Q: What does r2SCAN give for RhZr₆Se₂ (P-62m, no. 189)?
A: The C_abs/V of a small sphere in water (400–700 nm) is 14 μm²/μm³ and the C_abs/V of a small sphere in water (700–1350 nm) is 3.7 μm²/μm³.

Q: What does r2SCAN+U+rVV10 give for V₃SnCl₈ (R-3m, no. 166)?
A: The in-plane electron effective mass m*ab is 3.0 m₀.

Task: estimate the r2SCAN+rVV10 result for Tl₂Ge₃Br₈ (C2/m, no. 12).
Answer: electron DOS effective mass 0.73 m₀, effective conduction band density of states (300 K) 1.6e+19 cm⁻³, splitting between the lowest and second-lowest conduction bands 0.34 eV, hole effective mass mh* 0.70 m₀, hole DOS mass mdh 1.0 m₀ and NV (300 K) 2.5e+19 cm⁻³

Task: estimate the r2SCAN result for NbCa₃O₆ (R-3, no. 148).
Answer: Ca 3d projected DOS at the Fermi level (states/eV per Ca atom) 0.081, Nb 4d projected DOS at the Fermi level (states/eV per Nb atom) 0.014 and O 2p projected DOS at the Fermi level (states/eV per O atom) 1.18

Task: estimate the r2SCAN+rVV10 result for Tl₂SeBr₆ (I4/m, no. 87).
Answer: per-atom electron population of the occupied Tl(6s) states 2.0, occupied Tl 6s band centre relative to the VBM -3.29 eV, per-atom electron population of the occupied Tl(6p) states 0.8, per-atom electron population of the occupied Se(4p) states 3.2, per-atom electron population of the occupied Br(4p) states 5.2 and occupied Br 4p band centre relative to the VBM -1.51 eV

Task: estimate the r2SCAN+rVV10 result for Pd₂PTe₂ (P6₃/mmc, no. 194).
Answer: imaginary part of the interband dielectric function at 3 eV 9.5 and imaginary part of the interband dielectric function at 5 eV 5.0

Task: estimate the r2SCAN result for Mn₅S₈ (C2/m, no. 12).
Answer: Mn 3d projected DOS at the Fermi level (states/eV per Mn atom) 0.38 and S 3p projected DOS at the Fermi level (states/eV per S atom) 0.32

Task: estimate the r2SCAN result for PmZnSbO (P4/nmm).
Answer: formation energy from the elements -1.9 eV per atom

Q: What does r2SCAN give for Mg12In6Ga (R-3)?
A: The principal component of the electric field gradient at the indium site is -4.09 ×10²¹ V/m², the (Vxx − Vyy)/Vzz at the In site is 0.98, the In quadrupolar coupling magnitude is 76.3 MHz, the maximum indium nuclear quadrupole resonance (NQR) frequency is 11.7 MHz, the principal component of the electric field gradient at the gallium site is -5.09 ×10²¹ V/m² and the (Vxx − Vyy)/Vzz at the Ga site is 0.00.

Q: What does r2SCAN give for NiTiScSi₂ (C2/m, no. 12)?
A: The elastic tensor component C11 is 265 GPa, the elastic tensor component C12 is 87.6 GPa, the elastic tensor component C13 is 83.5 GPa, the elastic tensor component C22 is 258 GPa, the elastic tensor component C23 is 102 GPa and the elastic tensor component C33 is 245 GPa.

Task: estimate the r2SCAN+U result for TlPuV2O8 (C2/m).
Answer: per-atom electron population of the occupied Tl(6s) states 1.9, occupied Tl 6s band centre relative to the VBM -1.97 eV, per-atom electron population of the occupied Tl(6p) states 0.4, occupied Tl 6p band centre relative to the VBM -2.58 eV, per-atom electron population of the occupied Pu(6d) states 1.5 and occupied Pu 6d band centre relative to the VBM -3.43 eV

Q: What does r2SCAN give for Al₂IrRhCa (P4/nmm, no. 129)?
A: The Ca 3d projected DOS at the Fermi level (states/eV per Ca atom) is 0.17, the Rh 4d projected DOS at the Fermi level (states/eV per Rh atom) is 0.28, the Ir 5d projected DOS at the Fermi level (states/eV per Ir atom) is 0.34 and the Al 3p projected DOS at the Fermi level (states/eV per Al atom) is 0.32.